DFT results

Formula; Symmetry; System; Method; Result; expt.
LuHf2Pt3SnGeBi(100) surface; C2221, no. 20; -; r2SCAN; ionization potential 3.99 eV; -
ordered In1.5Ga0.5S3; I41/amd, no. 141; -; r2SCAN; net moment 0.00 μB per atom; -
Zr3As2; Pnma, no. 62; -; r2SCAN; volume 20.2 Å³ per atom; -
antiperovskite Ni3ZnN; -; neutral missing N atom (V_N), N-rich; r2SCAN; defect formation energy 0.52 eV; -
BaSrHfGeO6; F-43m; (100) surface; r2SCAN; surface energy 1.22 J/m²; -
PbBi14TcAs8S12; Cm, no. 8; -; r2SCAN+rVV10; energy of formation -0.20 eV per atom; -
Hf3TaC4; Pm-3m, no. 221; neutral missing C atom (V_C); r2SCAN with the RPA's correction; energy of a vacancy of the most electronegative element with the RPA's correction 1.12 eV; -
ordered SiTe1.25Se0.75; I-4c2, no. 120; -; r2SCAN; volume 33.2 Å³ per atom; -
monoclinic CuO; C2/c; -; r2SCAN+U+rVV10; "largest atomic moment 0.63 μB; magnetisation 0.00 T; lead of parallel spins over the best other order -44.5 meV per magnetic atom"; ordered moment = 0.65 μB (for Cu)
FeCo7Si16; Fm-3m, no. 225; -; r2SCAN; "shear modulus 76 GPa; Young's modulus 202 GPa"; -
GdMgAlO4; Pnma, no. 62; -; r2SCAN; "shear modulus 99 GPa; Young's modulus 253 GPa"; -
fergusonite PrNbO4; -; -; r2SCAN; "density 6.01 g/cm³; energy above competing phases -98 meV/atom"; -
YBi15O24; Pm, no. 6; -; HSE06; theoretical band gap 2.56 eV; -
ZnGaPS; Pmn21; Cu on Zn's site; r2SCAN, against HSE06's band edges; "height of Cu's acceptor level above the valence-band top 0.64 eV; defect's deepest level, from the nearer band edge 0.64 eV"; -
TaPd24Cu2Zn10Al11; P-3m1, no. 164; -; r2SCAN; "shear modulus 39 GPa; Young's modulus 109 GPa"; -
IrSn2; Fm-3m, no. 225; -; r2SCAN; net moment 0.00 μB per atom; -